DFT results

Within HSE06, N on C's site next to interstitial H in 4H-SiC (space group P63mc) (in its lowest form at each charge) (remark: the pair may not be bound; not checked against measurements) is found to have a trace of the relaxation volume tensor for q = +2, E_F at the VBM of -0.3 Å3, a relaxation volume of the defect with charge +2, electron chemical potential at the CBM of 0.4 Å3, a change in formation energy per unit tensile biaxial strain in the (001) plane for charge state +2 with the Fermi level at the valence band maximum of -55 meV/%, a strain derivative of the defect formation energy for uniaxial stress along [100] (tensile strain positive), charge state +2, E_F at the VBM, minimum over defect orientations of -61 meV/% and a strain coefficient of the formation energy (tension positive) for uniaxial loading along [100] with free lateral relaxation, most positive over orientations, charge +2, Fermi level at E_V of 1 meV/%.
A strontium–nitrogen defect pair (Sr_{Hf}–N_{O}) in hafnium oxide (HfO2) (space group Pca21, No. 29) (in its lowest form at each charge) was studied in HSE06 (remark: not checked against measurements), where its V_rel (q = 0) equals 16.3 Å3.